First-principles data

With rev-vdW-DF2, we obtain for SiH2I* → SiHI* + H* on Co/Si-terminated CoSi2(110) (remark: this method missed its lab check) an activation energy from the adsorbed reactant of 0.14 eV.

With r2SCAN+rVV10, we obtain for the removal of one surface atom as H2O(g) on initially bare amorphous InGaZnO4, after adsorbing 6.0 HCl per nm² (1.16 nm² cell) (remark: not checked against measurements; a rebuilt layer, which a real surface needn't reach; an upper bound; one patch of a glass that a learned potential made) an energy cost of removal at the easiest site found, with any ligands abstracted from the surface of 0.82 eV.

Calculations on an O vacancy with added N near the interface of orthorhombic HfO2(100) on amorphous SiO2 (0.7 Å into the orthorhombic HfO2 from interface 1) with TASK (remark: one site in one model; a metastable level in HSE06; the defect moves or rebonds away from this site; includes a wider rearrangement of the stack; a nearby site is lower; a lower state of another sort isn't counted; the same calculation in HSE06 missed its lab check) yield a (+4/+3) charge transition level above the VBM of orthorhombic HfO2 of 0.87 eV.

With r2SCAN+rVV10//rev-vdW-DF2, we obtain for a SiH4 adsorbate on Si-terminated TaSi2(10-12) bearing 7.9 Br atoms nm⁻² (slab area 1.53 × 10⁻¹⁴ cm² per cell) (remark: the layer has a lower arrangement that the search missed; may include a further rebuilding of the surface; a rough estimate, and no saddle; the path's top lies elsewhere) an energy barrier for the molecule to penetrate the adlayer, relative to the gas phase of 1.28 eV.

With r²SCAN, we obtain for an fcc Cu bicrystal with substitutional Mg at its Σ5 (210)[001] symmetric tilt boundary (magnesium at an areal density of one atom per 0.14 nm² of interface, tensile loading normal to the interface at 0 K, transverse lattice held constant, 30-site bicrystal with a minimum width of 3.6 Å and interfaces 12 Å apart, strain based on the impurity-free bicrystal's length) (remark: not fully relaxed) a maximum void radius (center to nearest nucleus) at 21% strain of 2.8 Å and a maximum interatomic lateral slip at 21% strain of 1.6 Å.

Calculations on AlHI2 on the Al/Cu-terminated (101) facet of the θ phase of CuAl2 with r2SCAN+rVV10//rev-vdW-DF2 (remark: the same calculation in rev-vdW-DF2 missed its lab check on binding energies) yield a harmonic ΔG_ads at 200 °C, 10 Pa of -0.73 eV, a harmonic ΔG_ads at 300 °C, 10 Pa of -0.47 eV and a harmonic ΔG_ads at 400 °C, 10 Pa of -0.22 eV.

Calculations on the gas-phase dissociative electron attachment e⁻ + LaCl3(py) → LaCl3⁻ + pyridine (py: pyridine) with r2SCAN-D4//ωB97X-D3(BJ) (remark: not checked against measurements) yield a thermodynamic energy threshold E_thr at 0 K of -0.15 eV.

Calculations on the band of the Si-O stretch of OH bonded to La and Si (mixed with the Si-O stretch of OH bonded to Si; the lower in wavenumber of 2 such; one mode per cell) at the reacting site after the step La-O-H* + HfCl4 → La-O-HfCl3* + HCl (earlier: LaCp3 binds at O-H and loses Cp as CpH, then H2O replaces the grafted group's Cp with OH, releasing CpH (twice)) on α-cristobalite SiO2(101) with 4.9 single silanols per nm² (1.6 nm² cell) with rev-vdW-DF2 (remark: such values missed their lab check in r2SCAN+rVV10; the product may have lower forms) yield a band position (harmonic approximation) of 855 cm^-1.